First-principles data

[rev-vdW-DF2] subsurface interstitial H under the Si/Ti-terminated Ti5Si3(0001) surface, the most weakly bound atom of an adsorbed layer of 10.4 H atoms/nm² (5 per cell), with the others left on the surface, most stable site up to 2.15 Å deep: height h of H above the top atoms of the bare surface = -1.55 Å, distance between H and the closest Ti atom = 2.05 Å, distance between H and its nearest H neighbour = 2.16 Å, d(H–H) to the nearest other atom of the adlayer = 2.16 Å, Bader net atomic charge Q(H) = -0.66 e